Crystal & Case & Theory & Remark & Result \\
\hline
hydroxylated α-Al$_{2}$O$_{3}$ (0001) with a bridging OH density of 15.3 nm⁻² & reaction O-H* + YCp3 → O-Y(C5H5)2* + CpH (first ligand exchange), 1.37 nm² cell & HSE06-D3(BJ)//r2SCAN+rVV10 & not checked against measurements & reaction energy (from the separated reactants to the separated products) -0.70 eV; reaction energy (from the separated reactants to the separated products, at the best site found) -1.02 eV; reaction energy (from the separated reactants to the adsorbed products, before desorption) -1.40 eV; desorption energy of the gaseous product 0.70 eV \\
splitting of surface-bound Si$_{3}$H$_{8}$ into surface-bound SiH$_{3}$SiH$_{2}$SiH$_{2}$ and H on the Ni/Si-terminated (111) face of NiSi already carrying 8.6 CO adsorbates per square nanometer & 1.16 nm² cell & optB88-vdW//rev-vdW-DF2 & not checked against measurements; the surface itself rearranges; the layer rearranges into a higher form than its reference, and a lower one may exist & reaction energy (each species adsorbed separately) -0.42 eV \\
surface reaction Al(C$_{2}$H$_{5}$)(acac)(ads) → Al(C$_{2}$H$_{5}$)(ads) + acac(ads) on Al/Ru-terminated RuAl(110) & acac: acetylacetonate & r2SCAN+rVV10//rev-vdW-DF2 & this method puts whole depositions too far uphill; the slab's lower magnetic state isn't used & reaction energy (each species adsorbed separately) 0.62 eV \\
HCOOH* → HCOO* + H* on Rh(211) already carrying 9.4 × 10¹⁴ CO/cm² & 1.07 nm² cell & RPBE//rev-vdW-DF2 & not checked against measurements & reaction energy (each species adsorbed separately) 0.83 eV \\
the reaction Al(C2H5)2(acac)* → Al(C2H5)(acac)* + C2H5* on Al-terminated Ni2Al3(10-11) & acac: acetylacetonate & RPBE//rev-vdW-DF2 & this method puts whole depositions too far uphill & reaction energy (each species adsorbed separately) -0.61 eV \\
the reaction SiH3N(CH3)2* → SiH2N(CH3)2* + H* on Co/Si-terminated CoSi2(110) & - & r2SCAN+rVV10//rev-vdW-DF2 & not checked against measurements; an adsorbed state has a lower form, perhaps behind a barrier & reaction energy (each species adsorbed separately) -0.95 eV \\
detachment of the cod ligand from adsorbed Ir(cod), leaving adsorbed Ir and adsorbed cod, on Ir(100) & cod: 1,5-cyclooctadiene & rev-vdW-DF2 & this method puts whole depositions too far uphill & reaction energy (each species adsorbed separately) 0.47 eV \\
amorphous SiOCN containing 11 atomic percent hydrogen (modeled as Si$_{40}$O$_{40}$N$_{18}$C$_{10}$H$_{14}$) & reaction Si-N + HBr → Si-Br + H-N of one molecule with one Si-N bond, at one 1.75 Å bond picked for a low transition state and for a low product, with the attacked Si bonded to 2 O and 2 N, and the leaving N to 3 Si at angles of 125° and 126° to the bond & PBE0-D3(BJ) on r2SCAN+rVV10 geometries & the same calculation in r2SCAN+rVV10 missed its lab check on reaction energies; the glass is a bond-switching model & reaction energy (from the free gas and the empty glass, negative if favourable) -1.03 eV \\
reaction Co(EtCp)2* → Co(cyclo[C(CHCH3)CHCHCHCH])(EtCp)* + H* on Co(0001) & - & optB88-vdW//rev-vdW-DF2 & this method puts whole depositions too far uphill; an adsorbate's ring lies on the surface, and has nearly left its metal & reaction energy (each species adsorbed separately) -0.67 eV \\
reaction Si$_{2}$H$_{6}$* + I* → SiH$_{3}$SiH$_{2}$* + HI* on Mo(110) precovered with 5.3 I per nm² & 1.12 nm² cell & r2SCAN+rVV10//rev-vdW-DF2 & not checked against measurements; an adsorbed state may be short-lived; only a state on top of the layer, and a chemisorbed one may have been missed; it may split as it lands; the layer rearranges into a higher form than its reference, and a lower one may exist; an adsorbate has partly split & reaction energy (each species adsorbed separately) -0.50 eV \\
reaction Al(Me-amd)(C2H5)* → Al(Me-amd)* + C2H5* on Al-terminated NiAl(100) & Me-amd: N,N'-dimethylacetamidinate & optB88-vdW//rev-vdW-DF2 & this method puts whole depositions too far uphill & reaction energy (each species adsorbed separately) 0.03 eV \\
Zr(C$_{2}$H$_{5}$)Cl$_{3}$* + H* → ZrCl$_{3}$* + C$_{2}$H$_{6}$* step on Al-terminated ZrAl$_{3}$(110) with the D0₂₃ structure & - & rev-vdW-DF2 & this method puts whole depositions too far uphill & reaction energy (each species adsorbed separately) 0.27 eV \\
otherwise H-passivated Si(110) surface & reaction Ga(CH3)2* + H* → GaCH3* + CH4(g) (elimination from an adsorbed fragment; the group's CH3 leaves with the other site's H, and its Ga atom bonds to that site) at two bonded surface atoms (Si-Ga(CH3)2 and Si-H), 1.25 nm² cell & r2SCAN+rVV10 & not checked against measurements & reaction energy (to the separated products) 0.97 eV; reaction energy (to the adsorbed products, before desorption) 0.81 eV; desorption energy of the gaseous product 0.16 eV \\
dissociation of HCHO* into CH$_{2}$* and O* on the Si-terminated HfSi(210) surface (lattice parameters b < c < a) & - & rev-vdW-DF2 & not checked against measurements & reaction energy (each species adsorbed separately) -1.64 eV \\
*SiCl$_{2}$I → *SiCl$_{2}$ + *I on the Si/Ti-terminated Ti$_{5}$Si$_{3}$(0001) facet & - & RPBE//rev-vdW-DF2 & not checked against measurements; the program warned about an electronic state & reaction energy (each species adsorbed separately) -1.32 eV \\
Ge(111), with one H on each top Ge atom & etch step (*Ge)GeCl3 → *GeCl + GeCl2(g) (GeCl2 leaving), 1.25 nm² cell & HSE06-D3(BJ)//r2SCAN+rVV10 with a ωB97M-V cluster correction & not checked against measurements & reaction energy (to the adsorbed products, before desorption) 0.54 eV \\
amorphous MgSiO3 & reaction Mg-O + HCl → Mg-Cl + H-O of one molecule with one Mg-O bond, at one 1.88 Å bond picked for a low product, with the attacked Mg bonded to 4 O, and the leaving O to 1 Si and 2 Mg at angles of 118° and 119° to the bond & PBE0-D3(BJ) on r2SCAN+rVV10 geometries & the same calculation in r2SCAN+rVV10 missed its lab check on reaction energies; a learned potential made the glass; other bonds change too; the search is unsure in glasses with a metal; the molecule splits at another bond first; the attacked bond doesn't fully break & reaction energy (from the free gas and the empty glass, negative if favourable) -1.73 eV \\
the reaction SiH3CH3* → SiH2CH3* + H* on Si-terminated Mo3Si(110) precovered with 8.9 Cl per nm² & 1.35 nm² cell & r2SCAN+rVV10//rev-vdW-DF2 & not checked against measurements; the layer rearranges into a higher form than its reference, and a lower one may exist & reaction energy (each species adsorbed separately) 0.43 eV \\
the reaction HCl* → Cl* + H* on Ni-terminated δ-Ni2Si(100) (axes b < a < c) precovered with 3.8 SiCl per nm² & 1.05 nm² cell & r2SCAN+rVV10//rev-vdW-DF2 & not checked against measurements & reaction energy (each species adsorbed separately) -0.83 eV \\
otherwise clean GaN(10$\bar{1}$0) surface & reaction N2H4(g) + H* → N2H3* + H2(g) (exchange with a surface group; the molecule's H atom bonds to the surface group's H atom, and the rest of the molecule stays on the surface) at a surface Ga atom, 1.32 nm² cell & r2SCAN+rVV10 & not checked against measurements & reaction energy (from the separated reactants to the separated products) -0.55 eV; reaction energy (from the separated reactants to the separated products, at the best site found) -1.22 eV; reaction energy (from the separated reactants to the adsorbed products, before desorption) -0.75 eV; desorption energy of the gaseous product 0.20 eV \\
the reaction CH4* → CH3* + H* on Al/Sc-terminated Al3Sc(111) precovered with 8.6 CH3 per nm² & 1.16 nm² cell & r2SCAN+rVV10//rev-vdW-DF2 & not checked against measurements & reaction energy (each species adsorbed separately) 0.83 eV \\
unmodified anatase TiO$_{2}$(001) & etch step SF4(g) → F (on 1 Ti) + SF3 (on 1 O), with the surface's Ti-O parted (SF4 breaking its S-F bond), 1.28 nm² cell & r2SCAN+rVV10 & not checked against measurements; the surface is metastable, as it has a lower form & reaction energy (from the separated reactants to the product) -2.49 eV \\
α-cristobalite SiO$_{2}$(101) slab with 4.9 single Si–OH groups per square nanometer of surface & reaction O-W(NtBu)2(NMe2)* + H → O-W(NtBu)2* + HNMe2 (ligand's removal by a hydrogen atom; following O-H* + W(NtBu)2(NMe2)2 → O-W(NtBu)2(NMe2)* + HNMe2; the grafted W is bonded to one O of the surface), 1.63 nm² cell & HSE06-D3(BJ)//r2SCAN+rVV10 & not checked against measurements & reaction energy (from the separated reactants to the separated products) -0.28 eV; reaction energy (from the separated reactants to the adsorbed products, before desorption) -1.75 eV; desorption energy of the gaseous product 1.47 eV \\
Si$_{28}$B$_{6}$P$_{4}$O$_{75}$ glass (a borophosphosilicate with Si, B and P in the atomic proportions 14:3:2) & reaction P-O + HBr → P-Br + H-O of one molecule with one P-O bond, at one 1.56 Å bond picked as typical, with the attacked P bonded to 4 O, and the leaving O to 1 P and 1 Si at an angle of 138° to the bond & PBE0-D3(BJ) on r2SCAN+rVV10 geometries & the same calculation in r2SCAN+rVV10 missed its lab check on reaction energies; the glass is a bond-switching model & reaction energy (from the free gas and the empty glass, negative if favourable) 0.71 eV \\
reaction SiH3CH3* → CH3* + SiH3* on Co/Si-terminated CoSi(100) precovered with 6.8 CH3 per nm² & 1.17 nm² cell & rev-vdW-DF2 & not checked against measurements; the layer rearranges into a higher form than its reference, and a lower one may exist & reaction energy (each species adsorbed separately) 0.50 eV \\
the reaction CH3CH2I* → CH3CHI* + H* on Ru(0001) precovered with 1.9 (EtCp) per nm² & 1.59 nm² cell & optB88-vdW//rev-vdW-DF2 & not checked against measurements & reaction energy (each species adsorbed separately) 1.54 eV \\
reaction Ni(EtCp)2* → Ni(EtCp)* + (EtCp)* on Ni(111) & - & RPBE//rev-vdW-DF2 & this method puts whole depositions too far uphill & reaction energy (each species adsorbed separately) -1.42 eV \\
hydroxylated bixbyite In$_{2}$O$_{3}$(111) with 3.4 bridging OH/nm² & reaction O-H* + O-In(NMe2)2* → (O)2In(NMe2)* + HNMe2 (later ligand exchange; following O-H* + In(NMe2)3 → O-In(NMe2)2* + HNMe2; the grafted In is bonded to two O of the surface), 1.78 nm² cell & r2SCAN+rVV10 & not checked against measurements & reaction energy (to the separated products, at the best site found) 1.60 eV; reaction energy (to the adsorbed products, before desorption) 0.00 eV \\
AlN(000$\bar{1}$) under H coverage & reaction AlCl3(g) + H* → AlCl2* + HCl(g) (exchange with a surface group; the molecule's Cl atom bonds to the surface group's H atom, and the rest of the molecule stays on the surface) at a surface N atom, H on three top atoms in four, 1.00 nm² cell & HSE06-D3(BJ)//r2SCAN+rVV10 & not checked against measurements & reaction energy (from the separated reactants to the separated products) -0.81 eV \\
silicon-rich hydrogenated amorphous silicon nitride (SiN:H) with 13% H (modelled as Si52N56H16) & reaction Si-H + HBr → Si-Br + H2 of one molecule with one Si-H bond, lowest found in a search over such bonds & PBE0-D3(BJ) on r2SCAN+rVV10 geometries & the same calculation in r2SCAN+rVV10 missed its lab check on reaction energies; the glass is a bond-switching model & reaction energy (from the free gas and the empty glass, with the by-product removed to the gas, negative if favourable) -1.40 eV \\
elementary step CHCHCHCHCHCCHCH* → CHCHCHCHCCHCH* + CH* over Al/Cu-terminated η2-CuAl(001) with lattice axes ordered b < c < a & - & r2SCAN+rVV10//rev-vdW-DF2 & not checked against measurements & reaction energy (each species adsorbed separately) 0.20 eV \\
surface reaction MoF6(ads) + SiI3(ads) → MoF5(ads) + SiFI3(ads) on Si-terminated Mo5Si3(110) & - & RPBE//rev-vdW-DF2 & this method puts whole depositions too far uphill & reaction energy (each species adsorbed separately) -0.31 eV \\